DFT results

Within r²SCAN+rVV10, antipolar orthorhombic (Pbca) ZrO2 with Mg on 6.25% of the cation sites and Ta on 12.5% of the cation sites (stress-free, one quasi-random Zr26Ta4Mg2O64 cell) is found to have an effective coordination number of Ta of 6.6, a mean interatomic distance from Ta to its bonded neighbors of 2.045 Å, an effective coordination number of Zr of 6.8, a mean interatomic distance from Zr to its bonded neighbors of 2.143 Å, an effective coordination number of Mg of 6.5 and a mean interatomic distance from Mg to its bonded neighbors of 2.170 Å.